Relaxed structures from a DFT study of an O vacancy near the interface of SiO2 on relaxed Si0.25Ge0.75(001)

They can include metastable forms and reference structures, such as a clean host or a free molecule. Learned potentials proposed many of the starting structures, and made any amorphous part.

A reaction's end (Ge70H6O71Si66), relaxed in r2SCAN:
213
Lattice="11.2212 0 0 0 11.2212 0 0.0683 0.5976 30.4881" pbc="T T T"
O 10.625 5.527 0.092
O 11.161 0.324 0.341
O 3.587 11.118 0.428
Ge 6.684 1.158 0.483
Ge 1.693 7.419 0.472
O 5.379 9.286 0.468
Si 4.815 4.807 0.702
Si 6.699 6.371 0.72
Si 0.989 1.499 0.8
Si 10.109 10.379 0.818
Si 9.669 4.484 0.892
Si 5.903 8.363 1.721
Si 2.781 0.384 1.806
Ge 5.694 2.929 1.921
Ge 2.93 5.814 1.863
Ge 8.363 0.189 2.022
Ge 0.125 8.649 1.952
Ge 11.075 3.033 2.119
Ge 8.34 5.753 2.313
Ge 4.193 1.608 3.324
Ge 1.479 4.415 3.333
Ge 4.318 7.264 3.285
Ge 7.068 9.825 3.321
Ge 1.603 10.035 3.309
Ge 9.883 7.281 3.416
Ge 9.725 1.597 3.521
Ge 7.037 4.197 3.582
Ge 0.058 0.143 4.75
Ge 5.609 0.096 4.69
Si 2.937 8.634 4.744
Si 2.853 3.016 4.757
Ge 0.053 5.798 4.777
Ge 5.594 5.752 4.791
Si 8.501 8.624 4.824
Si 8.459 2.951 4.991
Ge 1.458 1.61 6.136
Ge 1.493 7.239 6.128
Ge 7.084 7.183 6.145
Ge 7.016 1.504 6.197
Si 4.198 4.376 6.179
Si 9.882 4.396 6.205
Si 4.251 9.987 6.16
Si 9.876 9.992 6.178
Ge 5.657 8.612 7.546
Ge 2.87 0.176 7.552
Ge 0.053 3.004 7.576
Ge 5.612 2.98 7.565
Ge 2.843 5.791 7.569
Ge 8.483 5.785 7.583
Ge 0.051 8.613 7.57
Ge 8.485 11.363 7.589
Ge 4.225 1.6 9.024
Ge 9.862 1.6 9
Ge 1.459 4.383 9.017
Ge 7.071 4.365 8.995
Ge 4.242 7.22 8.984
Ge 9.852 7.217 9.018
Ge 1.474 9.997 9.009
Ge 7.072 9.974 9.011
Si 2.866 3.021 10.416
Si 8.493 3.002 10.39
Ge 5.631 5.787 10.392
Ge 11.239 5.767 10.421
Si 2.879 8.613 10.403
Si 8.455 8.613 10.408
Ge 0.048 11.405 10.425
Ge 5.659 11.402 10.421
Si 9.829 9.993 11.749
Ge 1.485 1.637 11.82
Ge 7.104 1.64 11.797
Si 4.235 4.398 11.783
Si 9.84 4.356 11.796
Ge 1.475 7.189 11.776
Ge 7.041 7.222 11.794
Si 4.252 9.993 11.777
Ge 11.208 8.586 13.104
Ge 0.047 3.041 13.242
Ge 5.675 3.087 13.18
Ge 2.857 5.752 13.226
Ge 8.431 5.752 13.155
Ge 5.604 8.624 13.227
Ge 2.93 11.417 13.183
Ge 8.512 11.412 13.183
Ge 9.842 7.132 14.543
Ge 1.412 9.992 14.459
Ge 4.362 1.645 14.611
Ge 7.096 10.016 14.597
Ge 9.874 1.62 14.655
Ge 7.012 4.495 14.704
Ge 4.154 7.228 14.675
Ge 1.481 4.377 14.752
Si 8.523 8.602 15.895
Si 8.455 3.043 15.991
Si 2.673 8.625 15.97
Ge 0.121 11.392 16.005
Si 2.913 2.901 16.091
Ge 0.037 5.867 16.117
Ge 5.783 11.451 16.071
Ge 5.579 5.958 16.189
Si 10.313 9.549 17.112
Ge 3.806 10.4 17.06
Si 2.095 0.893 17.183
Si 0.813 7.859 17.286
Si 7.228 1.655 17.444
Si 7.094 7.508 17.422
Si 4.285 4.306 17.453
Ge 9.934 4.272 17.466
H 7.324 4.148 17.838
H 6.789 4.674 17.906
H 10.945 3.227 17.964
O 8.473 0.966 18.304
O 7.919 6.56 18.432
O 6.461 8.666 18.421
O 3.273 5.076 18.54
H 3.998 10.059 18.533
O 9.853 9.938 18.652
O 1.982 0.819 18.846
Si 5.633 2.827 18.785
O 0.902 7.695 18.938
O 4.487 1.714 19.241
Si 8.858 5.516 19.224
Si 9.015 11.111 19.384
O 0.86 5.199 19.639
Si 2.99 1.614 19.838
Si 2.349 4.624 19.795
O 2.277 3.045 19.94
Si 6.64 9.234 19.933
O 9.906 6.479 20.009
Si 0.287 6.665 20.027
O 7.682 10.462 20.041
O 7.976 4.672 20.306
O 9.998 0.604 20.473
O 5.2 9.745 20.502
Si 6.495 4.073 20.672
O 5.475 5.32 20.926
O 7.151 8.062 20.947
O 2.892 5.173 21.204
O 4.016 7.505 21.183
O 3.177 0.999 21.303
O 0.708 7.141 21.504
Si 4.199 5.973 21.663
Si 4.424 8.977 21.709
Si 10.561 11.409 21.943
O 6.595 3.225 22.058
O 3.116 9.768 22.198
O 9.998 9.912 22.151
O 0.94 11.341 22.188
Si 2.536 11.269 22.425
Si 6.933 7.976 22.553
O 5.532 8.751 22.895
O 9.967 1.203 23.037
O 6.899 6.432 23.008
Si 0.474 6.85 23.07
O 10.95 5.44 23.337
O 4.236 5.881 23.279
O 8.121 8.628 23.387
Si 9.64 9.101 23.491
Si 6.476 2.929 23.649
O 10.725 7.953 23.717
O 1.882 6.907 23.837
O 3.026 0.516 23.895
O 5.13 2.097 23.951
O 7.682 1.962 24.104
Si 9.278 1.916 24.305
O 9.826 3.408 24.388
O 6.498 4.325 24.493
Si 7.101 5.835 24.504
Si 3.197 6.247 24.471
Si 10.081 4.961 24.617
O 8.688 5.759 24.789
O 9.667 10.031 24.772
Si 4.079 1.284 24.864
O 2.856 4.896 25.272
O 3.85 7.33 25.472
O 6.422 6.864 25.575
O 9.641 1.177 25.703
O 3.238 2.352 25.727
O 4.817 11.512 25.924
O 10.94 5.18 25.964
Si 10.168 10.899 25.995
O 0.567 10.854 26.099
Si 3.271 3.813 26.386
Si 5.162 7.523 26.396
O 5.209 9.09 26.831
O 4.709 4.15 27.042
Si 4.511 10.523 27.186
O 2.892 10.425 27.301
O 9.56 10.255 27.351
Si 1.418 11.039 27.472
O 2.235 3.84 27.603
Si 10.743 5.094 27.558
O 1.36 1.381 27.836
O 5.05 6.668 27.767
O 9.244 5.587 27.941
O 10.975 3.571 28.103
Si 5.272 5.12 28.201
O 0.598 6.109 28.236
O 6.833 4.719 28.338
Si 1.206 2.884 28.378
O 0.641 10.216 28.634
O 5.025 11.095 28.636
Si 10.303 9.739 28.69
O 10.345 8.144 28.893
Si 8.094 5.416 29.06
Si 0.204 7.07 29.489
O 4.543 4.937 29.635
H 7.444 2.311 29.732
O 7.548 6.816 29.724
O 1.565 2.882 29.947
O 9.511 10.397 29.93
O 8.699 4.467 30.248
Si 5.104 11.314 30.268
H 2.764 9.039 30.427

A reaction's end (Ge70H6O71Si66), relaxed in r2SCAN:
213
Lattice="11.2212 0 0 0 11.2212 0 0.0683 0.5976 30.4881" pbc="T T T"
O 10.635 5.526 0.105
O 11.157 0.327 0.344
O 3.586 11.129 0.425
Ge 6.687 1.163 0.484
Ge 1.698 7.427 0.483
O 5.376 9.294 0.475
Si 4.817 4.814 0.701
Si 6.698 6.381 0.722
Si 0.986 1.504 0.796
Si 10.106 10.383 0.827
Si 9.663 4.488 0.892
Si 5.902 8.369 1.725
Si 2.78 0.392 1.803
Ge 5.694 2.935 1.92
Ge 2.933 5.817 1.867
Ge 8.361 0.193 2.029
Ge 0.126 8.654 1.958
Ge 11.071 3.036 2.119
Ge 8.338 5.758 2.313
Ge 4.194 1.612 3.324
Ge 1.479 4.416 3.333
Ge 4.32 7.266 3.289
Ge 7.068 9.828 3.326
Ge 1.605 10.042 3.311
Ge 9.884 7.283 3.419
Ge 9.727 1.599 3.525
Ge 7.038 4.2 3.581
Ge 5.609 0.099 4.692
Si 2.938 8.637 4.745
Ge 0.06 0.146 4.752
Si 2.854 3.018 4.757
Ge 0.054 5.799 4.779
Ge 5.596 5.753 4.793
Si 8.503 8.625 4.827
Si 8.459 2.955 4.992
Ge 1.46 1.611 6.137
Ge 1.495 7.241 6.128
Ge 7.086 7.182 6.147
Ge 7.017 1.506 6.198
Si 4.2 4.377 6.18
Si 9.883 4.397 6.206
Si 4.253 9.988 6.161
Si 9.879 9.993 6.179
Ge 5.66 8.612 7.546
Ge 2.871 0.175 7.553
Ge 0.054 3.004 7.575
Ge 5.614 2.981 7.569
Ge 2.845 5.792 7.569
Ge 8.485 5.784 7.585
Ge 0.053 8.613 7.572
Ge 8.488 11.365 7.588
Ge 4.226 1.598 9.025
Ge 9.867 1.599 9.002
Ge 1.461 4.383 9.015
Ge 7.076 4.362 9.001
Ge 4.247 7.22 8.984
Ge 9.853 7.217 9.017
Ge 1.478 9.996 9.012
Ge 7.076 9.974 9.009
Si 2.865 3.019 10.413
Si 8.5 2.996 10.396
Ge 5.635 5.787 10.394
Ge 11.239 5.765 10.417
Si 2.886 8.612 10.404
Si 8.459 8.614 10.407
Ge 0.051 11.404 10.428
Ge 5.664 11.4 10.418
Ge 1.487 1.637 11.823
Ge 7.111 1.628 11.8
Si 4.237 4.394 11.776
Si 9.849 4.354 11.799
Ge 1.476 7.185 11.768
Ge 7.047 7.226 11.794
Si 4.262 9.991 11.779
Si 9.833 9.99 11.752
Ge 8.441 5.754 13.15
Ge 11.216 8.583 13.1
Ge 5.678 3.081 13.169
Ge 2.852 5.744 13.213
Ge 5.612 8.625 13.234
Ge 2.938 11.417 13.181
Ge 8.514 11.397 13.196
Ge 0.051 3.038 13.252
Ge 9.857 7.126 14.541
Ge 1.419 9.993 14.453
Ge 4.378 1.641 14.61
Ge 7.11 9.998 14.628
Ge 9.863 1.623 14.662
Ge 7.011 4.495 14.685
Ge 4.149 7.218 14.652
Ge 1.499 4.37 14.759
Si 8.539 8.566 15.924
Si 8.436 3.058 15.987
Si 2.684 8.621 15.957
Ge 0.129 11.397 15.996
Si 2.95 2.903 16.099
Ge 0.046 5.857 16.117
Ge 5.575 5.948 16.148
Ge 5.8 11.461 16.083
Si 10.334 9.549 17.108
Ge 3.82 10.395 17.051
Si 2.111 0.892 17.174
Si 0.827 7.857 17.273
Ge 9.936 4.238 17.441
Si 7.077 7.419 17.393
Si 7.245 1.685 17.46
Si 4.328 4.332 17.46
H 10.946 3.187 17.924
O 8.492 0.983 18.307
O 7.745 6.301 18.355
O 6.493 8.578 18.417
O 3.284 5.09 18.529
H 4.007 10.048 18.523
O 9.903 9.961 18.649
O 2.007 0.813 18.838
Si 5.665 2.859 18.795
O 0.912 7.697 18.926
O 4.499 1.752 19.227
Si 8.832 5.439 19.177
Si 9.032 11.113 19.375
O 0.846 5.201 19.618
Si 3.001 1.634 19.822
Si 2.341 4.635 19.771
O 2.265 3.054 19.904
O 9.861 6.5 19.867
Si 6.662 9.188 19.909
Si 0.247 6.663 19.981
O 7.696 10.424 19.983
O 8.003 4.615 20.314
O 9.983 0.608 20.491
O 5.221 9.707 20.467
Si 6.504 4.073 20.691
O 5.487 5.327 20.928
O 7.177 8.036 20.942
O 2.887 5.168 21.186
O 3.993 7.499 21.163
O 3.186 1.027 21.292
O 0.62 7.125 21.476
Si 4.194 5.97 21.647
Si 4.427 8.966 21.681
Si 10.562 11.418 21.956
O 6.597 3.239 22.085
H 6.594 11.431 22.079
O 3.134 9.787 22.161
O 10.009 9.917 22.166
O 0.947 11.358 22.178
Si 2.547 11.284 22.406
Si 6.939 7.96 22.545
H 6.7 11.251 22.791
O 5.526 8.716 22.871
O 6.919 6.421 23.012
O 9.964 1.204 23.058
Si 0.45 6.843 23.052
O 10.928 5.437 23.335
O 4.234 5.878 23.263
O 8.116 8.63 23.381
Si 9.636 9.099 23.497
Si 6.475 2.95 23.677
O 10.721 7.95 23.723
O 1.877 6.895 23.785
O 3.037 0.52 23.88
O 5.137 2.106 23.973
O 7.7 2.018 24.152
Si 9.294 1.924 24.335
O 9.887 3.397 24.442
Si 3.19 6.252 24.448
O 6.466 4.345 24.519
Si 7.097 5.841 24.517
Si 10.088 4.963 24.635
O 8.68 5.734 24.811
O 9.65 10.02 24.786
Si 4.072 1.291 24.864
O 2.854 4.91 25.268
O 3.84 7.345 25.441
O 6.418 6.887 25.57
O 9.637 1.162 25.725
O 3.22 2.36 25.716
O 4.804 11.52 25.93
O 10.953 5.227 25.971
Si 10.16 10.884 26.008
O 0.56 10.835 26.107
Si 3.262 3.821 26.379
Si 5.144 7.532 26.38
O 5.191 9.096 26.827
O 4.7 4.144 27.043
Si 4.501 10.53 27.191
O 2.883 10.436 27.316
O 9.553 10.24 27.363
Si 1.406 11.043 27.479
O 2.224 3.846 27.594
Si 10.747 5.119 27.562
O 5.022 6.668 27.745
O 1.336 1.389 27.824
O 9.248 5.613 27.944
O 10.966 3.589 28.095
Si 5.265 5.128 28.191
O 6.832 4.745 28.322
O 0.607 6.121 28.251
Si 1.193 2.892 28.369
O 0.633 10.225 28.648
O 5.027 11.098 28.638
Si 10.298 9.739 28.706
O 10.346 8.146 28.918
Si 8.091 5.436 29.054
Si 0.211 7.076 29.506
O 4.547 4.947 29.632
H 7.449 2.316 29.735
O 7.543 6.832 29.723
O 1.554 2.884 29.939
O 9.503 10.402 29.941
O 8.693 4.483 30.241
Si 5.105 11.321 30.27
H 2.768 9.047 30.436

A reaction's end (Ge70H6O71Si66), relaxed in r2SCAN:
213
Lattice="11.2212 0 0 0 11.2212 0 0.0683 0.5976 30.4881" pbc="T T T"
O 10.582 5.58 0.106
O 11.153 0.316 0.345
O 5.394 9.296 0.436
O 3.593 11.119 0.423
Ge 6.685 1.171 0.487
Ge 1.687 7.425 0.491
Si 4.813 4.821 0.696
Si 6.701 6.381 0.718
Si 0.989 1.49 0.784
Si 10.102 10.37 0.824
Si 9.656 4.497 0.89
Si 5.895 8.374 1.704
Si 2.777 0.378 1.799
Ge 5.678 2.934 1.919
Ge 2.924 5.812 1.869
Ge 8.354 0.185 2.022
Ge 0.112 8.644 1.967
Ge 11.073 3.035 2.098
Ge 8.322 5.746 2.324
Ge 4.179 1.604 3.323
Ge 1.467 4.409 3.334
Ge 4.31 7.267 3.283
Ge 7.052 9.825 3.32
Ge 1.591 10.034 3.313
Ge 9.867 7.272 3.426
Ge 9.719 1.6 3.51
Ge 7.015 4.192 3.588
Ge 0.039 0.137 4.749
Si 2.919 8.626 4.746
Ge 5.59 11.309 4.694
Si 2.833 3.004 4.76
Ge 5.572 5.746 4.796
Ge 0.035 5.785 4.785
Si 8.478 8.614 4.829
Si 8.441 2.94 4.99
Ge 1.434 1.597 6.141
Ge 1.475 7.228 6.133
Ge 6.996 1.492 6.2
Si 4.176 4.364 6.183
Si 9.859 4.382 6.213
Ge 7.062 7.17 6.153
Si 4.229 9.975 6.165
Si 9.855 9.982 6.179
Ge 2.838 0.157 7.558
Ge 0.024 2.982 7.583
Ge 5.583 2.962 7.573
Ge 2.818 5.773 7.576
Ge 8.455 5.766 7.594
Ge 0.024 8.596 7.574
Ge 5.628 8.593 7.553
Ge 8.458 11.345 7.594
Ge 4.189 1.578 9.032
Ge 9.831 1.578 9.013
Ge 7.042 4.34 9.009
Ge 1.43 4.361 9.019
Ge 4.219 7.196 8.995
Ge 9.824 7.2 9.026
Ge 1.443 9.977 9.022
Ge 7.042 9.954 9.015
Si 2.826 2.997 10.426
Si 8.455 2.97 10.409
Ge 11.202 5.733 10.423
Ge 5.601 5.757 10.411
Si 2.849 8.585 10.411
Si 8.419 8.592 10.416
Ge 5.622 11.374 10.425
Ge 11.229 11.378 10.442
Ge 1.434 1.62 11.834
Ge 7.056 1.603 11.815
Si 9.803 4.329 11.811
Si 4.2 4.362 11.798
Ge 1.441 7.15 11.771
Ge 7.02 7.192 11.81
Si 4.226 9.959 11.788
Si 9.778 9.971 11.772
Ge 11.158 8.533 13.088
Ge 5.636 3.051 13.207
Ge 2.81 5.71 13.229
Ge 8.406 5.722 13.184
Ge 5.578 8.581 13.243
Ge 2.892 11.394 13.171
Ge 8.444 11.377 13.224
Ge 11.203 3.009 13.275
Ge 1.361 9.956 14.399
Ge 4.314 1.601 14.627
Ge 9.83 7.088 14.58
Ge 9.763 1.622 14.701
Ge 6.979 4.465 14.735
Ge 4.134 7.164 14.669
Ge 7.057 9.95 14.658
Ge 1.435 4.344 14.766
Si 2.646 8.598 15.885
Ge 11.237 11.317 15.923
Si 8.5 8.52 15.96
Si 2.85 2.854 16.087
Si 8.367 3.054 16.112
Ge 5.713 11.392 16.104
Ge 11.24 5.828 16.176
Ge 5.547 5.899 16.213
Si 1.931 0.837 17.11
Si 10.306 9.492 17.135
Ge 3.688 10.363 17.056
Si 0.872 7.849 17.262
Si 7.141 1.605 17.513
Si 4.244 4.267 17.465
Si 7.059 7.39 17.463
Ge 9.891 4.26 17.578
H 10.902 3.207 18.058
O 8.422 0.951 18.343
O 3.223 5.079 18.51
O 7.75 6.326 18.48
O 6.493 8.589 18.456
H 3.846 9.952 18.517
O 4.075 1.447 18.721
Si 5.328 2.546 18.748
O 9.893 9.963 18.664
O 1.61 0.792 18.761
O 1.204 7.739 18.896
Si 8.981 5.68 19.307
Si 9.024 11.105 19.402
O 10.06 6.848 19.65
Si 2.747 1.523 19.654
H 7.013 3.695 19.669
O 2.199 3.02 19.849
Si 2.355 4.606 19.795
O 0.89 5.275 19.755
Si 0.423 6.815 19.97
Si 6.668 9.188 19.951
O 7.711 10.414 20.061
H 5.313 2.76 20.217
O 9.994 0.631 20.483
O 5.222 9.701 20.5
O 8.393 5.211 20.772
Si 6.966 4.436 20.943
O 5.642 5.377 20.965
O 7.182 8.032 20.984
O 3.139 0.929 21.091
O 3.049 5.058 21.172
O 4.033 7.469 21.233
O 0.709 7.272 21.488
Si 4.295 5.931 21.671
Si 4.447 8.956 21.722
Si 10.587 11.453 21.945
O 6.93 3.457 22.232
O 3.15 9.78 22.194
O 10.019 9.96 22.166
O 0.971 11.376 22.184
Si 2.581 11.298 22.339
Si 6.97 7.98 22.59
O 5.566 8.758 22.91
O 10.008 1.263 23.034
O 6.921 6.449 23.094
Si 0.551 6.964 23.064
O 4.29 5.816 23.287
O 11.05 5.547 23.353
O 8.181 8.618 23.399
Si 9.679 9.154 23.512
O 3.15 0.641 23.747
Si 6.629 3.033 23.775
O 1.994 7.007 23.767
O 10.823 8.062 23.758
O 5.257 2.198 23.936
O 7.782 2.014 24.254
Si 9.391 1.983 24.335
O 9.918 3.487 24.348
Si 3.262 6.296 24.451
Si 10.179 5.035 24.618
Si 7.198 5.905 24.602
O 6.606 4.393 24.676
Si 4.152 1.378 24.793
O 8.796 5.849 24.803
O 9.638 10.116 24.773
O 2.829 5.004 25.303
O 3.965 7.378 25.417
O 3.28 2.447 25.625
O 9.829 1.254 25.716
O 6.543 6.957 25.657
O 4.819 11.583 25.887
O 11.013 5.212 25.984
Si 10.233 10.935 25.991
O 0.627 10.784 26.075
Si 3.274 3.875 26.36
Si 5.228 7.591 26.404
O 5.266 9.163 26.816
O 4.705 4.218 27.024
Si 4.549 10.59 27.16
O 9.607 10.316 27.35
O 2.938 10.439 27.294
Si 1.456 11.028 27.453
O 2.244 3.828 27.579
Si 10.769 5.099 27.571
O 1.366 1.38 27.765
O 5.057 6.731 27.767
O 9.265 5.596 27.934
O 10.984 3.564 28.091
Si 5.276 5.177 28.189
Si 1.214 2.869 28.347
O 6.837 4.767 28.316
O 0.622 6.09 28.285
O 0.679 10.234 28.636
O 5.051 11.162 28.615
Si 10.339 9.759 28.681
O 10.381 8.159 28.845
Si 8.105 5.44 29.049
Si 0.206 7.086 29.501
O 4.546 4.975 29.62
H 7.447 2.329 29.739
O 7.563 6.836 29.725
O 1.574 2.839 29.916
O 9.53 10.383 29.926
O 8.699 4.48 30.233
Si 5.115 11.335 30.257
H 2.76 9.047 30.454

A reaction's end (Ge70H6O71Si66), relaxed in r2SCAN:
213
Lattice="11.2212 0 0 0 11.2212 0 0.0683 0.5976 30.4881" pbc="T T T"
O 10.624 5.531 0.091
O 11.157 0.326 0.343
O 3.583 11.126 0.425
Ge 6.683 1.161 0.482
Ge 1.691 7.425 0.474
O 5.374 9.292 0.475
Si 4.815 4.811 0.7
Si 6.696 6.379 0.72
Si 0.985 1.502 0.797
Si 10.105 10.382 0.824
Si 9.662 4.49 0.887
Si 5.9 8.367 1.725
Si 2.778 0.389 1.804
Ge 5.693 2.933 1.92
Ge 2.929 5.817 1.861
Ge 8.359 0.192 2.025
Ge 0.124 8.652 1.954
Ge 11.07 3.038 2.115
Ge 8.337 5.758 2.311
Ge 4.192 1.611 3.323
Ge 1.477 4.417 3.33
Ge 4.316 7.265 3.287
Ge 7.066 9.828 3.324
Ge 1.603 10.039 3.309
Ge 9.882 7.283 3.417
Ge 9.724 1.601 3.52
Ge 7.037 4.2 3.58
Ge 0.058 0.146 4.748
Ge 5.608 0.099 4.691
Si 2.936 8.636 4.744
Si 2.852 3.019 4.755
Ge 0.052 5.799 4.777
Ge 5.593 5.753 4.79
Si 8.501 8.626 4.826
Si 8.458 2.954 4.99
Ge 1.458 1.612 6.135
Ge 1.493 7.241 6.127
Ge 7.084 7.183 6.145
Ge 7.015 1.507 6.196
Si 4.198 4.377 6.178
Si 9.882 4.398 6.205
Si 4.251 9.988 6.16
Si 9.877 9.994 6.177
Ge 5.658 8.613 7.545
Ge 2.869 0.176 7.551
Ge 0.053 3.005 7.574
Ge 5.612 2.982 7.567
Ge 2.844 5.793 7.568
Ge 8.483 5.785 7.583
Ge 0.052 8.614 7.57
Ge 8.486 11.365 7.587
Ge 4.225 1.6 9.023
Ge 9.865 1.6 9
Ge 1.459 4.384 9.014
Ge 7.075 4.363 8.999
Ge 4.245 7.221 8.983
Ge 9.851 7.218 9.015
Ge 1.476 9.998 9.011
Ge 7.074 9.976 9.008
Si 2.864 3.021 10.412
Si 8.498 2.998 10.394
Ge 5.633 5.788 10.392
Ge 11.237 5.767 10.416
Si 2.884 8.613 10.403
Si 8.457 8.615 10.406
Ge 0.049 11.405 10.427
Ge 5.662 11.402 10.418
Ge 1.486 1.639 11.822
Ge 7.109 1.631 11.801
Si 4.235 4.396 11.776
Si 9.847 4.356 11.797
Ge 1.474 7.188 11.768
Ge 7.045 7.227 11.793
Si 4.26 9.993 11.777
Si 9.831 9.991 11.751
Ge 8.438 5.756 13.149
Ge 11.214 8.587 13.101
Ge 0.049 3.039 13.25
Ge 5.677 3.085 13.17
Ge 2.851 5.747 13.212
Ge 5.611 8.627 13.232
Ge 2.936 11.419 13.18
Ge 8.512 11.398 13.196
Ge 9.855 7.128 14.54
Ge 1.417 9.997 14.455
Ge 4.376 1.642 14.608
Ge 7.107 9.998 14.627
Ge 9.863 1.625 14.66
Ge 7.008 4.501 14.689
Ge 4.148 7.223 14.653
Ge 1.497 4.373 14.756
Si 8.54 8.569 15.923
Si 8.435 3.059 15.984
Si 2.683 8.626 15.959
Ge 0.128 11.401 16
Si 2.949 2.908 16.094
Ge 0.044 5.859 16.114
Ge 5.797 11.461 16.083
Ge 5.575 5.959 16.154
Si 10.332 9.552 17.109
Ge 3.816 10.4 17.058
Si 2.109 0.902 17.177
Si 0.825 7.857 17.271
Ge 9.934 4.24 17.437
Si 7.08 7.433 17.403
Si 7.246 1.683 17.456
Si 4.327 4.334 17.455
H 10.944 3.19 17.923
O 8.489 0.98 18.309
O 7.739 6.303 18.359
O 6.52 8.602 18.43
O 3.281 5.087 18.526
H 4.005 10.052 18.53
O 9.893 9.959 18.65
O 2 0.837 18.841
Si 5.665 2.857 18.782
O 0.912 7.691 18.924
O 4.499 1.751 19.217
Si 8.829 5.438 19.173
Si 9.039 11.12 19.381
O 0.845 5.196 19.623
Si 3.008 1.637 19.829
Si 2.347 4.644 19.777
O 2.29 3.065 19.945
O 9.86 6.497 19.863
Si 6.682 9.206 19.927
Si 0.245 6.661 19.98
O 7.713 10.442 20.024
O 8.004 4.607 20.309
O 10.008 0.617 20.48
O 5.242 9.727 20.483
Si 6.505 4.059 20.677
O 5.487 5.309 20.926
O 7.192 8.041 20.951
O 2.886 5.208 21.182
O 4.047 7.506 21.186
O 3.2 1.01 21.29
O 0.61 7.135 21.473
Si 4.212 5.971 21.657
Si 4.46 8.979 21.699
Si 10.58 11.421 21.947
O 6.593 3.212 22.062
O 3.152 9.778 22.174
O 9.992 9.935 22.164
O 0.961 11.325 22.164
Si 2.558 11.273 22.407
Si 6.959 7.959 22.554
H 1.716 3.207 22.725
O 5.568 8.755 22.887
O 6.899 6.417 23.012
O 10.013 1.223 23.051
Si 0.451 6.859 23.051
O 10.889 5.475 23.334
O 4.243 5.858 23.272
H 1.432 2.95 23.361
O 8.155 8.586 23.393
Si 9.654 9.114 23.503
Si 6.483 2.917 23.652
O 10.777 8.003 23.737
O 1.884 6.868 23.769
O 3.037 0.505 23.885
O 5.14 2.083 23.956
O 7.697 1.95 24.092
Si 9.291 1.924 24.309
O 9.816 3.424 24.402
Si 3.191 6.238 24.448
O 6.501 4.311 24.5
Si 7.085 5.828 24.514
Si 10.06 4.979 24.631
O 8.666 5.769 24.829
O 9.636 10.049 24.782
Si 4.077 1.279 24.862
O 2.858 4.904 25.278
O 3.823 7.345 25.439
O 6.388 6.857 25.571
O 9.65 1.192 25.712
O 3.229 2.352 25.713
O 4.809 11.512 25.931
O 10.941 5.198 25.963
Si 10.159 10.908 26.003
O 0.559 10.847 26.1
Si 3.268 3.81 26.382
Si 5.127 7.521 26.382
O 5.186 9.085 26.828
O 4.707 4.131 27.045
Si 4.5 10.522 27.189
O 2.882 10.431 27.308
O 9.552 10.267 27.36
Si 1.407 11.042 27.473
O 2.229 3.839 27.597
Si 10.742 5.108 27.558
O 5.001 6.66 27.748
O 1.342 1.386 27.827
O 9.245 5.605 27.941
O 10.969 3.583 28.101
Si 5.26 5.121 28.193
O 0.601 6.119 28.237
O 6.829 4.746 28.322
Si 1.197 2.888 28.373
O 0.632 10.224 28.641
O 5.022 11.091 28.638
Si 10.296 9.745 28.697
O 10.341 8.149 28.896
Si 8.089 5.435 29.053
Si 0.203 7.078 29.491
O 4.545 4.936 29.634
H 7.444 2.315 29.732
O 7.542 6.832 29.721
O 1.558 2.881 29.942
O 9.504 10.399 29.938
O 8.689 4.481 30.241
Si 5.101 11.317 30.268
H 2.762 9.045 30.429
